{"compound": "β-Mn₂V₂O₇", "experiment": "density = 3.8 g/cm³ (thortveitite type, X-ray)", "method": "PBE+U", "density [g/cm³]": 3.64}
{"compound": "MnFeO₂(OH)₂", "space_group": "Fdd2, #43", "method": "r2SCAN", "formation energy [eV/atom]": -1.5}
{"compound": "YIrH6", "space_group": "R-3m", "method": "r2SCAN", "density [g/cm³]": 7.13, "energy above competing phases [meV/atom]": -43, "cohesive energy [eV/atom]": 3.68}
{"compound": "H₂Cl₂O₅", "space_group": "Cm, #8", "method": "r2SCAN+D4", "magnetic moment [μB/atom]": 0.0}
{"compound": "1T-NbS2", "space_group": "P-3m1", "method": "r2SCAN", "volume [Å³/atom]": 20}
{"compound": "K₃BeH₅", "space_group": "I4/mcm, #140", "method": "a fit to the RPA's screening (on r2SCAN's bands)", "inverse range of the screening [Å⁻¹]": 1.22}
{"compound": "Be₁₁CP₆", "space_group": "R3, #146", "method": "r2SCAN", "density [g/cm³]": 2.30, "energy above competing phases [meV/atom]": 56, "cohesive energy [eV/atom]": 4.14}
{"compound": "Pd2SeS3", "space_group": "Cc", "method": "r2SCAN+rVV10", "exfoliation energy [meV/Å²]": 23.0}